DFT results

- CsCo2P2 (space group I4/mmm): HSE06 incompressibility 66 GPa
- trigonal LiCaYF6 (space group P3): PET-MAD-S 1.6 (machine-learned potential) incompressibility 85 GPa
- NbSi4C5 (space group I-4m2): r2SCAN incompressibility 215 GPa
- HfZrV2Sn2 (space group Cmcm): SevenNet-0 (machine-learned potential) (remark: doubtful: it relaxed to a cell whose proportions differ from the given one's by over 8%) incompressibility 86 GPa
- AuPSe4 (space group P-1): rVV10 incompressibility 18 GPa
- orthorhombic MoAl2 (space group Cmmm): PBEsol incompressibility 151 GPa
- tetragonal CuMn2InTe4 (space group I-42m): MACE-MPA-0+D3(BJ) (machine-learned potential) incompressibility 43 GPa
- monoclinic Cu2ZnI3Cl (space group Cm): LDA incompressibility 32 GPa
- monoclinic La2Ag2O5 (space group C2/m): SevenNet-l3i5 (machine-learned potential) incompressibility 91 GPa
- Y2Sc2SeS3 (space group Pm): MACE-MPA-0 (machine-learned potential) incompressibility 82 GPa
- rhombohedral Au2SnSb (space group R-3m): r2SCAN incompressibility 86 GPa
- trigonal TiGe2O6 (space group P-31m): SevenNet-l3i5 (machine-learned potential) incompressibility 213 GPa
- hexagonal NbFeIr6 (space group P-6m2): PET-OMat-S (machine-learned potential) (remark: not the ground state) incompressibility 280 GPa
- trigonal Zr2MoC2N (space group P-3m1): PET-OMAD-S (machine-learned potential) incompressibility 257 GPa
- Ir2PtCuAl4 (space group C222): MACE-MPA-0 (machine-learned potential) incompressibility 191 GPa
- orthorhombic TaRuIrCo (space group Pmmm): PBEsol incompressibility 310 GPa
- CsCuSe (space group Cmcm): optPBE-vdW incompressibility 15 GPa
- LuAgF4 (space group P4/mmm): PBEsol incompressibility 92 GPa
- tetragonal Li2TlGaS4 (space group I-4): PBEsol incompressibility 41 GPa
- cubic Ta3Zn (space group Pm-3n): PET-OMat-S (machine-learned potential) incompressibility 155 GPa
- orthorhombic Sc2ZrMg (space group Pmm2): PBEsol incompressibility 60 GPa
- tetragonal Ti6Ga2N (space group I4/mmm): PBEsol incompressibility 149 GPa
- hexagonal BaMgCd (space group P-6m2): PET-OMAD-S (machine-learned potential) incompressibility 20 GPa
- Mo2AlRh (space group Cmmm): PET-OMat-S (machine-learned potential) incompressibility 214 GPa
- B2NP (space group Pmn21): GFN1-xTB (tight binding) incompressibility 230 GPa
- Ta2MoIr (space group P4/mmm): PET-OMat-S (machine-learned potential) incompressibility 240 GPa
- monoclinic KNaLi2Be4P4 (space group C2/m): LC-ωPBE incompressibility 59 GPa
- TaCoGe (space group P63mc): SevenNet-l3i5 (machine-learned potential) incompressibility 190 GPa
- In3AlGaSb5 (space group Cm): PET-MAD-S 1.6+D3(BJ) (machine-learned potential) incompressibility 46 GPa
- Hg3GeSe4 (space group C2): rVV10 incompressibility 23 GPa
- cubic Sc3PtO (space group Pm-3m): MACE-MPA-0 (machine-learned potential) incompressibility 114 GPa
- cubic MgTiRhTl (space group F-43m): PET-OMat-S+D3(BJ) (machine-learned potential) incompressibility 127 GPa